DFT results

formula & case & method & result \\
\hline
product complex of the gas-phase ligand exchange Ru(Me-amd)2(CO)2 + AlCl3 → Ru(Me-amd)Cl(CO)2 + Al(Me-amd)Cl2 & singlet; Me-amd: N,N'-dimethylacetamidinate & ωB97X-D3(BJ) & ruthenium–nitrogen distance for the bond that the reaction cleaves 2.16 angstrom; MBO of the Ru–N bond that breaks in the reaction 0.35; aluminum–chlorine distance for the bond that the reaction cleaves 3.96 angstrom; MBO of the Al–Cl bond that breaks in the reaction 0.00; r(Ru–Cl) for the bond made in the reaction 2.38 angstrom; MBO(Ru–Cl) for the bond formed during the reaction 0.91 \\
product complex of the gas-phase protolysis Ru(Me-amd)2(CO)2 + HCl → Ru(Me-amd)Cl(CO)2 + HMe-amd & singlet; HMe-amd: N,N'-dimethylacetamidine, Me-amd: N,N'-dimethylacetamidinate & ωB97X-D3(BJ) & ruthenium–nitrogen distance for the bond that the reaction cleaves 2.17 angstrom; MBO of the Ru–N bond that breaks in the reaction 0.38; hydrogen–chlorine distance for the bond that the reaction cleaves 2.10 angstrom; MBO of the H–Cl bond that breaks in the reaction 0.18; r(Ru–Cl) for the bond made in the reaction 2.42 angstrom; MBO(Ru–Cl) for the bond formed during the reaction 0.75 \\